Crystal & System & Method & Remark & Result \\
\hline
hydroxylated monoclinic HfO$_{2}$(-111) surface (2.3 terminal OH/nm², 2.3 bridging OH/nm²) & surface O atom (bonded to 3 Hf, and to Hf of the adsorbate; 1.2 Å below the adsorbate-free surface's top heavy atom) beside the adsorbed product of the step O-H* + Hf(OtBu)4 → O-Hf(OtBu)3* + tBuOH, adsorption density 0.76 nm⁻² & HSE06 ΔSCF on r2SCAN+rVV10 geometries & its lab check passed, but had no case like this; the product may have lower forms & core-level O 1s binding energy (from the vacuum level of the adsorbate-free surface, calibrated to one measured line) 535.29 eV; core-level O 1s binding-energy shift (relative to the substrate's own line) 0.10 eV \\
O/TiN(111) (1 ML in bulk-continuation N sites, 1/3 of the O present as OH) & surface O atom (bonded to 3 Ti; level with the adsorbate-free surface's top heavy atom) beside reacted N2O (split into N2 (with no bond to the surface) and O (on Ti)), adsorption density 1.08 nm⁻² & r2SCAN ΔSCF on r2SCAN+rVV10 geometries & its lab check passed, but had no case like this; an idealized termination; other products may be lower & core-level O 1s binding energy (from the Fermi level, calibrated to one measured line) 530.37 eV \\
clean Rh(111) & O atom (bonded to C and Si) of intact adsorbed Si(OEt)4, adsorption density 1.01 nm⁻² & RPBE ΔSCF on r2SCAN+rVV10 geometries & its lab check passed, but had no case like this; the hole is probably overscreened in this small cell; a charge-transfer final state, so the main line may lie higher & core-level O 1s binding energy (from the Fermi level, calibrated to one measured line) 533.39 eV \\
Si(111) surface with each topmost Si atom capped by one OH & surface O atom (bonded to Si, and to Si of the adsorbate; level with the adsorbate-free surface's top heavy atom) beside the adsorbed product of the step O-H* + SiMe3(NMe2) → O-SiMe3* + HNMe2, adsorption density 0.87 nm⁻² & HSE06 ΔSCF on r2SCAN+rVV10 geometries & its lab check passed, but had no case like this; an idealized termination; the product may have lower forms & core-level O 1s binding energy (from the vacuum level of the adsorbate-free surface, calibrated to one measured line) 535.59 eV \\
pristine C54 TiSi$_{2}$(001) & O atom (in ClMoO2; bonded to Mo, and to Ti of the surface) of reacted MoO2Cl2 (split into ClMoO2 (on Si and Ti) and Cl (on Ti)), adsorption density 0.64 nm⁻² & r2SCAN ΔSCF on r2SCAN+rVV10 geometries & its lab check passed, but had no case like this; the thin slab distorts; the surface is metastable, as it has a lower form; other products may be lower & core-level O 1s binding energy (from the Fermi level, calibrated to one measured line) 530.05 eV \\
(111) surface of iridium with 25% of its fcc hollows occupied by oxygen in a 2×2 superstructure & surface O atom (bonded to 3 Ir, and to Zr of the adsorbate; 0.1 Å above the adsorbate-free surface's top heavy atom) beside intact adsorbed Zr(NMe2)4, adsorption density 0.98 nm⁻² & RPBE ΔSCF on r2SCAN+rVV10 geometries & its lab check passed, but had no case like this & core-level O 1s binding energy (from the Fermi level, calibrated to one measured line) 530.44 eV \\
Ru(0001) with one hcp-bound O atom per four top-layer Ru atoms (2×2 periodicity) & surface O atom (bonded to Ru, and to B of the adsorbate; 0.9 Å above the adsorbate-free surface's top heavy atom) beside reacted BH3 (split into BH2 (on O and Ru) and H (on Ru)), adsorption density 0.99 nm⁻² & r2SCAN ΔSCF on r2SCAN+rVV10 geometries & its lab check passed, but had no case like this; other products may be lower & core-level O 1s binding energy (from the Fermi level, calibrated to one measured line) 529.37 eV \\
bare anatase TiO2(101) & O atom (in C5HF6O2; bonded to C, and to Ti of the surface; one of 2 alike) of reacted hexafluoroacetylacetone (enol) (split into C5HF6O2 (on Ti) and H (on O)), coverage 0.86 per nm² & PBEsol ΔSCF on r2SCAN+rVV10 geometries & its lab check passed, but had no case like this; other products may be lower & core-level O 1s binding energy (from the vacuum level of the adsorbate-free surface, calibrated to one measured line) 537.36 eV; core-level O 1s binding-energy shift (relative to the substrate's own line) 1.69 eV \\
pristine NiAl(110) & O atom (bonded to 2 Al and Ni of the surface) of reacted CO2 (split into O (on Al and Ni) and CO (on Ni)), adsorption density 1.08 nm⁻² & PBEsol ΔSCF on r2SCAN+rVV10 geometries & its lab check passed, but had no case like this; other products may be lower & core-level O 1s binding energy (from the Fermi level, calibrated to one measured line) 529.96 eV \\
ZrO$_{2}$(-111) (monoclinic, hydroxylated, bridging OH at 4.5 nm⁻²) & O atom (bonded to C, and to Zr of the surface; accepting an H bond from O) of intact adsorbed hexafluoroacetylacetone (enol), adsorption density 0.75 nm⁻² & HSE06 ΔSCF on r2SCAN+rVV10 geometries & its lab check passed, but had no case like this; at best metastable, as a reacted form is lower; a bond of the surface opens & core-level O 1s binding energy (from the vacuum level of the adsorbate-free surface, calibrated to one measured line) 536.26 eV; core-level O 1s binding-energy shift (relative to the substrate's own line) 1.63 eV \\
(0001) surface of α-quartz (SiO$_{2}$) with 9.7 geminal silanol groups per nm² & surface O atom (bonded to Si, and to Hf of the adsorbate; accepting an H bond from O; 0.3 Å above the adsorbate-free surface's top heavy atom) beside reacted Hf(NEtMe)4 (turned into C12H33HfN4 (with H from the slab, on O)), adsorption density 0.70 nm⁻² & PBEsol ΔSCF on r2SCAN+rVV10 geometries & its lab check passed, but had no case like this; other products may be lower & core-level O 1s binding energy (from the vacuum level of the adsorbate-free surface, calibrated to one measured line) 536.21 eV; core-level O 1s binding-energy shift (relative to the substrate's own line) -1.77 eV \\
clean α-Al$_{2}$O$_{3}$(0001) surface & surface O atom (bonded to 3 Al, and to Ga of the adsorbate; level with the adsorbate-free surface's top heavy atom; one of 3 alike) beside reacted GaMe3 (split into CH3Ga (on O) and 2 × CH3 (on Al)), adsorption density 0.73 nm⁻² & PBEsol ΔSCF on r2SCAN+rVV10 geometries & its lab check passed, but had no case like this; other products may be lower & core-level O 1s binding energy (from the vacuum level of the adsorbate-free surface, calibrated to one measured line) 536.08 eV; core-level O 1s binding-energy shift (relative to the substrate's own line) 0.61 eV \\
gaseous ethylene glycol & O atom (bonded to H and C; O-C 1.43 Å), isolated molecule & PBEsol ΔSCF on r2SCAN+rVV10 geometries & - & core-level O 1s binding energy (from the vacuum level, calibrated to one measured line) 539.24 eV; core-level O 1s binding-energy shift (relative to O bonded to 2 H in gaseous H2O) -0.66 eV \\
amorphous Si$_{3}$N$_{4}$ bearing 4.3 NH$_{2}$ groups and 4.3 NH groups per square nanometer & O atom (in C2H4O; bonded to C, and to Si of the surface) of reacted MeCHO (inserted into a surface Si-N bond), adsorption density 0.86 nm⁻² & r2SCAN ΔSCF on r2SCAN+rVV10 geometries & its lab check passed, but had no case like this; one small patch, and a learned potential made the glass; the surface is metastable, as it has a lower form; other products may be lower & core-level O 1s binding energy (from the vacuum level of the adsorbate-free surface, calibrated to one measured line) 535.35 eV \\
a-HfO$_{2}$ on monolayer WSe$_{2}$ & mean line of the regular O atoms inside the amorphous HfO2 in a stack & HSE06 ΔSCF on HSE06+D3(BJ) geometries & one small model of the interface & core-level O 1s binding energy (from the valence band maximum of monolayer WSe2, calibrated to one measured line) 529.74 eV \\
adsorbate-free Ge(100) with buckled Ge-Ge dimers in a p(2×2) arrangement & O atom (in CO; bonded to C) of reacted Mo(CO)6 (split into C5MoO5 (on Ge) and CO (on Ge)), adsorption density 0.78 nm⁻² & HSE06 ΔSCF on r2SCAN+rVV10 geometries & its lab check passed, but had no case like this; other products may be lower; less sure, as electrons probably drifted into a level that the hole pulls down & core-level O 1s binding energy (from the vacuum level of the adsorbate-free surface, calibrated to one measured line) 538.50 eV \\
clean amorphous InGaZnO$_{4}$ surface & O atom (bonded to C) of intact adsorbed CoCp(CO)2, adsorption density 0.86 nm⁻² & HSE06 ΔSCF on r2SCAN+rVV10 geometries & its lab check passed, but had no case like this; one small patch, and a learned potential made the glass; a bond of the surface opens & core-level O 1s binding energy (from the vacuum level of the adsorbate-free surface, calibrated to one measured line) 539.38 eV; core-level O 1s binding-energy shift (relative to the substrate's own line) 3.33 eV \\
bare cubic TaN(100), distorted & O atom (bonded to C, and to Ta of the surface; O-C 1.20 Å, O-surface Ta 2.27 Å; one of 2 alike) of intact adsorbed Mo(CO)6, coverage 0.65 per nm² & RPBE ΔSCF on r2SCAN+rVV10 geometries & its lab check passed, but had no case like this; the thin slab distorts; the surface is metastable, as it has a lower form; the slab is probably too thin, so it may be 0.4 eV off & core-level O 1s binding energy (from the Fermi level, calibrated to one measured line) 532.73 eV \\
Mo(110) slab with a p(2×1) array of O adatoms in threefold-coordinated hollows (½ monolayer) & surface O atom (bonded to 3 Mo, and to W of the adsorbate; 0.1 Å above the adsorbate-free surface's top heavy atom) beside intact adsorbed WF6, adsorption density 0.89 nm⁻² & r2SCAN ΔSCF on r2SCAN+rVV10 geometries & its lab check passed, but had no case like this & core-level O 1s binding energy (from the Fermi level, calibrated to one measured line) 531.27 eV \\
C-type (bixbyite) Y$_{2}$O$_{3}$(111) without adsorbates & O atom (in C2H3O2; bonded to C, and to Y of the surface) of reacted acetic acid (split into C2H3O2 (on Y) and H (on O)), adsorption density 0.52 nm⁻² & HSE06 ΔSCF on r2SCAN+rVV10 geometries & its lab check passed, but had no case like this; other products may be lower & core-level O 1s binding energy (from the vacuum level of the adsorbate-free surface, calibrated to one measured line) 536.84 eV; core-level O 1s binding-energy shift (relative to the substrate's own line) 3.09 eV \\
TaN(001)/amorphous Al$_{2}$O$_{3}$/TaN(001) with an excess of 4.8 O atoms nm⁻² & O atom (bonded to 4 Al at 1.87 to 2.01 Å; 3.8 Å into the amorphous Al2O3 from the electrode's outer plane) in a stack & PBEsol ΔSCF on r2SCAN geometries & atoms' shifts narrowly missed their lab check; one small model of the interface; the stack has a lower, rebuilt form; the oxide's binding energies are probably too high & core-level O 1s binding energy (from the Fermi level, calibrated to one measured line) 533.44 eV \\
MIM structure with a monoclinic HfO$_{2}$(010) dielectric and TiN(001) electrodes & O atom (bonded to 4 Hf at 2.13 to 2.46 Å and 1 Ti at 2.30 Å; 2.2 Å into the monoclinic HfO2(010) from the electrode's outer plane) in a stack & r2SCAN ΔSCF & atoms' shifts narrowly missed their lab check; one small model of the interface; the stack has a lower, rebuilt form; the oxide's binding energies are probably too high & core-level O 1s binding energy (from the Fermi level, calibrated to one measured line) 531.92 eV \\
amorphous ZrO$_{2}$ capacitor with TiN(001) electrodes & O atom (bonded to 4 Zr at 2.05 to 2.50 Å; 4.4 Å into the amorphous ZrO2 from the electrode's outer plane) in a stack & LAK ΔSCF on r2SCAN geometries & atoms' shifts narrowly missed their lab check; one small model of the interface; the stack has a lower, rebuilt form; the oxide's binding energies are probably too high & core-level O 1s binding energy (from the Fermi level, calibrated to one measured line) 530.49 eV \\
pristine AlN(10-10) & O atom (bonded to H and C, and to Al of the surface) of intact adsorbed iPrOH, adsorption density 1.08 nm⁻² & HSE06 ΔSCF on r2SCAN+rVV10 geometries & its lab check passed, but had no case like this; at best metastable, as a reacted form is lower & core-level O 1s binding energy (from the vacuum level of the adsorbate-free surface, calibrated to one measured line) 539.47 eV \\
bare W(110) & O atom (in CO; bonded to C, and to 2 W of the surface) of the adsorbed product of the step W(CO)6 → W(CO)5* + CO*, coverage 0.88 per nm² & RPBE ΔSCF on r2SCAN+rVV10 geometries & its lab check passed, but had no case like this; the product may have lower forms & core-level O 1s binding energy (from the Fermi level, calibrated to one measured line) 531.86 eV \\
orthorhombic HfO2(100) on amorphous Al2O3 & mean line of the regular O atoms inside the amorphous Al2O3 in a stack & HSE06 ΔSCF & one small model of the interface; the band offset between the layers probably has the wrong sign & core-level O 1s binding energy (from the valence band maximum of orthorhombic HfO2, calibrated to one measured line) 528.06 eV \\
a-Al$_{2}$O$_{3}$ between two Mo(110) contacts (6.2 extra O/nm²) & O atom (bonded to 3 Al at 1.77 to 1.87 Å; 4.7 Å into the amorphous Al2O3 from the electrode's outer plane) in a stack & PBEsol ΔSCF on r2SCAN geometries & atoms' shifts narrowly missed their lab check; one small model of the interface; the stack has a lower, rebuilt form; the oxide's binding energies are probably too high & core-level O 1s binding energy (from the Fermi level, calibrated to one measured line) 532.01 eV \\
a-Al$_{2}$O$_{3}$ between two W(110) contacts (6.2 extra O/nm²) & O atom (bonded to 4 Al at 1.78 to 1.95 Å; 3.3 Å into the amorphous Al2O3 from the electrode's outer plane) in a stack & r2SCAN ΔSCF & atoms' shifts narrowly missed their lab check; one small model of the interface; the stack has a lower, rebuilt form; the oxide's binding energies are probably too high & core-level O 1s binding energy (from the Fermi level, calibrated to one measured line) 532.45 eV \\
Mo(110)/monoclinic HfO$_{2}$(010)/Mo(110) with an excess of 5.6 O atoms nm⁻² & O atom (bonded to 4 Hf at 2.12 to 2.31 Å; 4.3 Å into the monoclinic HfO2(010) from the electrode's outer plane) in a stack & r2SCAN ΔSCF & atoms' shifts narrowly missed their lab check; one small model of the interface; the oxide's binding energies are probably too high & core-level O 1s binding energy (from the Fermi level, calibrated to one measured line) 531.40 eV \\